BiNa2Cs (R-3m, No. 166), neutral Cs-site vacancy, supercell size: 32 atoms, reference: pure elements | PET-OMat-S (machine-learned potential) | defect formation enthalpy ΔH_f: 1.03 eV
Ga2In5P3Sb4 (Cm, No. 8), neutral native In interstitial, supercell size: 42 atoms, reference: pure elements | mBEEF (remark: doubtful: it includes the strain energy of another functional's geometry) | defect formation enthalpy ΔH_f: 1.34 eV
Zn6MgSe5Te2 (R3m, No. 160), neutral Se-site vacancy (site 1 of 5), supercell size: 42 atoms, reference: pure elements | HSE06 | defect formation enthalpy ΔH_f: 3.84 eV
Al2Zn2La (I4/mmm, No. 139), neutral antisite Zn on the La sublattice, supercell size: 25 atoms, reference: pure elements | HSE06 (remark: doubtful: it includes the strain energy of another functional's geometry) | defect formation enthalpy ΔH_f: 4.06 eV
CsP2H3O6 (P-1, No. 2), neutral O-site vacancy (site 3 of 6), supercell size: 24 atoms, reference: pure elements | HSE06 | defect formation enthalpy ΔH_f: 4.18 eV
La2Pt4ZnGa3 (P-4m2), neutral Pt-on-Ga antisite (5-fold site), 30-atom cell, from the pure elements | PET-OMat-S (machine-learned potential) | defect formation enthalpy ΔH_f: 0.47 eV
Cs3PdH5 (P4/mbm), neutral Cs vacancy (10-fold site), 36-atom cell, from the pure elements | r2SCAN+rVV10 (remark: doubtful: it includes the strain energy of another functional's geometry) | defect formation enthalpy ΔH_f: 3.39 eV
Al3Ga3PAs5 (Pm, No. 6), neutral As-site vacancy (site 5 of 5), supercell size: 24 atoms, reference: pure elements | LDA (remark: doubtful: it includes the strain energy of another functional's geometry) | defect formation enthalpy ΔH_f: 3.37 eV
Ir3Fe13 (P4/mmm, No. 123), neutral Ir-site vacancy (site 2 of 3), 32-site supercell, μ_Ir at the Ir-rich limit | r2SCAN | defect formation enthalpy ΔH_f: 2.79 eV
Y3MgBa3Se8 (R-3m, No. 166), neutral native Se interstitial, supercell size: 30 atoms, reference: pure elements | r2SCAN+SOC (remark: doubtful: it includes the strain energy of another functional's geometry) | defect formation enthalpy ΔH_f: 0.49 eV
Zn2Ag2SrBa (P-3m1, No. 164), neutral Zn-site vacancy, supercell size: 24 atoms, reference: pure elements | PET-OMAD-S (machine-learned potential) | defect formation enthalpy ΔH_f: 0.63 eV
Ti4CuGaN2 (P-6m2), neutral Ga-on-N antisite, 32-atom cell, from the pure elements | WC (remark: doubtful: it includes the strain energy of another functional's geometry) | defect formation enthalpy ΔH_f: 8.09 eV
AgPt6W (P4/mmm, No. 123), neutral Pt-site vacancy (next to 8 Pt and 4 W), supercell size: 32 atoms, reference: pure elements | LAK (remark: doubtful: it includes the strain energy of another functional's geometry) | defect formation enthalpy ΔH_f: 0.29 eV
Sc6YN7 (Immm, No. 71), neutral Sc-site vacancy (site 1 of 3), supercell size: 28 atoms, reference: pure elements | r2SCAN | defect formation enthalpy ΔH_f: 10.41 eV
Zn5Ag5Ca2 (Pmmm, No. 47), neutral antisite Ca on the Ag sublattice (next to 5 Ag, 3 Ca and 4 Zn), supercell size: 24 atoms, reference: pure elements | PET-OMat-S (machine-learned potential) | defect formation enthalpy ΔH_f: 0.76 eV
Zn8Ir4Ca (I4/mmm, No. 139), neutral antisite Ca on the Ir sublattice, supercell size: 26 atoms, reference: pure elements | r2SCAN | defect formation enthalpy ΔH_f: 1.96 eV
Hf4SSeTe6 (Pm, No. 6), neutral native Hf interstitial, supercell size: 24 atoms, reference: pure elements | rVV10 | defect formation enthalpy ΔH_f: -1.35 eV
In6P4AsSb (C2), neutral P vacancy (site 2 of 4), 36-atom cell, from the pure elements | SCAN+rVV10 (remark: doubtful: it includes the strain energy of another functional's geometry) | defect formation enthalpy ΔH_f: 2.58 eV
Ru2Y4Mg3 (P2/m, No. 10), neutral antisite Ru on the Mg sublattice (10-fold site), supercell size: 36 atoms, reference: pure elements | r2SCAN | defect formation enthalpy ΔH_f: 0.33 eV
Zn7Se6Te (Imm2, No. 44), neutral Zn-site vacancy (site 3 of 4), supercell size: 28 atoms, reference: pure elements | r2SCAN | defect formation enthalpy ΔH_f: 2.87 eV
Ga3V5 (I-4m2, No. 119), neutral Ga-site vacancy (next to 2 Ga and 10 V), 32-site supercell, μ_V at the V-rich limit | WC (remark: doubtful: it includes the strain energy of another functional's geometry) | defect formation enthalpy ΔH_f: 2.48 eV
Ag3TiF7 (R3m), neutral Ar interstitial, 33-atom cell, from the pure elements | HSE06 (remark: doubtful: it includes the strain energy of another functional's geometry) | defect formation enthalpy ΔH_f: 1.83 eV
CdPb5S3Se3 (Pmm2, No. 25), neutral Pb-site vacancy (site 4 of 5), supercell size: 24 atoms, reference: pure elements | r2SCAN+rVV10 (remark: doubtful: it includes the strain energy of another functional's geometry) | defect formation enthalpy ΔH_f: 2.70 eV
CrWB (Immm, No. 71), neutral Cr-site vacancy, supercell size: 30 atoms, reference: pure elements | PBEsol | defect formation enthalpy ΔH_f: 2.84 eV